DFT results

When Zn at the coincidence-site interface joining Rh(111) to TiN(001) (Γ = 1/1.00 atoms/nm², 16:11 interface supercell, twisted by 4.3°, TiN lattice strained 2.4% and -0.8%) is calculated with RPBE (remark: the same calculation in r2SCAN missed its lab check; an idealized interface, with no sites tried inside the TiN), the Rice-Wang change in the work of separation per solute atom (negative if embrittling) (solute on the TiN fracture surface) is 1.41 eV.
When Ir-site Mo at the [1$\bar{1}$0] symmetric tilt Σ3 (112) grain boundary in CsCl-type IrAl (1 solute atom per 0.88 nm²) is calculated with r²SCAN (remark: not checked against measurements), the Rice-Wang change in the work of separation per solute atom (negative if embrittling) (solute at its most stable site on either fracture surface) is 0.64 eV, the change in the work of separation per area (solute at its most stable site on either fracture surface) is 0.12 J/m² and the free-surface segregation energy from a substitutional site in bulk IrAl (negative if bound) (solute at its most stable site on either fracture surface) is 0.79 eV.
We ran r²SCAN on W_Ni at the Σ11 (113)[1$\bar{1}$0] symmetric tilt grain boundary in CaF2-type NiSi$_2$ (1 solute atom per 0.72 nm²) (remark: not checked against measurements; the cut leaves faces that lie above the crystal's plain ones) and found that its Rice-Wang change in the work of separation per solute atom (negative if embrittling) (solute left where the cleavage finds it) is 1.27 eV, its change in the work of separation per area (solute left where the cleavage finds it) is 0.28 J/m² and its free-surface segregation energy from a substitutional site in bulk NiSi2 (negative if bound) (solute left where the cleavage finds it) is 0.54 eV.
When Pd at the Σ3 (112)[1-10] symmetric tilt grain boundary in fcc Rh (one solute atom per 0.71 nm²) is calculated with PBEsol (remark: only its sign in r2SCAN was checked against measurements), the Rice-Wang change in the work of separation per solute atom (negative if embrittling) (solute at its most stable site on either fracture surface) is -0.51 eV.
We ran r²SCAN on θ-CuAl$_2$(001) (Al-terminated)/α-quartz SiO$_2$(0001) (O-terminated) CSL interface with Co in place of Cu (Γ = 1/1.08 atoms/nm², 3:5 interface supercell, twisted by 15°, SiO$_2$ lattice strained 3.5% and -0.4%) (remark: this method missed its lab check; an idealized interface, with no sites tried inside the SiO2; the partner has distorted; the conductor would break within itself first; the fracture surfaces are metastable; the bare oxygen-rich face may have a lower form) and found that its Rice-Wang change in the work of separation per solute atom (negative if embrittling) (solute on the CuAl2 fracture surface) is 0.26 eV and its change in the work of separation per area (solute on the CuAl2 fracture surface) is 0.04 J/m².
When Sn segregated at the Σ5 (310)[001] symmetric tilt grain boundary in bcc W (1 solute atom per 0.79 nm²) is calculated with r²SCAN (remark: only its sign was checked against measurements), the Rice-Wang change in the work of separation per solute atom (negative if embrittling) (solute at its most stable site on either fracture surface) is -2.99 eV and the change in the work of separation per area (solute at its most stable site on either fracture surface) is -0.60 J/m².
When interstitial B at the coincidence interface of Al-terminated θ-CuAl2(001) with Ti(0001) (area per solute 1.08 nm², surface cell ratio 3:15, relative rotation 15°, residual Ti strain 0.1% / -3.6%) is calculated with r²SCAN (remark: this method missed its lab check; an idealized interface, with no sites tried inside the Ti; the partner has distorted; may depend strongly on the coverage; the host has moments that may be an artifact; the interface was relaxed in a higher electronic state; a lower, rearranged form isn't counted; the conductor would break within itself first; the fracture surfaces are metastable), the Rice-Wang change in the work of separation per solute atom (negative if embrittling) (solute on the Ti fracture surface) is 0.20 eV and the change in the work of separation per area (solute on the Ti fracture surface) is 0.03 J/m².
When the In-doped (10$\bar{1}$3)[1$\bar{2}$10] symmetric tilt GB in hcp Ru (1 solute atom per 0.67 nm²) is calculated with PBEsol (remark: only its sign in r2SCAN was checked against measurements), the Rice-Wang change in the work of separation per solute atom (negative if embrittling) (solute at its most stable site on either fracture surface) is -2.02 eV.